Calculated properties

* C15H14BrMnN2O3S (P-1): r²SCAN+rVV10 effective mass of electrons 25.00 mₑ
* NaPuAs2O7 (P1): DFT-r2SCAN m_e* (DOS) 15 mₑ, N_c at 300 K 1.4e+21 cm⁻³, E(next same-spin CB) − E(lowest CB) 0.05 eV, hole effective mass m_p* 14 mₑ, effective hole mass for density of states calculations 14 mₑ, effective density of states in the valence band at 300 K 1.3e+21 cm⁻³
* Sc4Te4Se (C2/m): r²SCAN+rVV10 shear modulus 37.6 GPa, Young modulus 91.6 GPa, lateral contraction ratio ν 0.22, calculated density 5.46 g/cm3, bulk modulus 54.3 GPa, universal anisotropy index (5G_V/G_R + K_V/K_R − 6) 0.36
* C13H22SSi2 (P-1): DFT-HSE06 calculated electronic band gap 2.9 eV
* Cs2CeAg2Se4 (C2/m): r²SCAN+rVV10 hole effective mass along [010] 0.50 mₑ, hole eff. mass (a direction) 5.4 mₑ
* Li3DySb2 (P-3m1): DFT-r2SCAN DOS at the Fermi level 0.012 per eV per atom
* V5P2N (Pbam): DFT-r2SCAN small-sphere absorption in water over the 400–700 nm range 12 μm²/μm³, small-sphere absorption in water over the 700–1350 nm range 3.5 μm²/μm³
* Ce4CmO9 (Imm2): r²SCAN+U total magnetization 8 μB per formula unit, magnetisation μ_0M 0.45 T, spin polarization at the Fermi level 100 %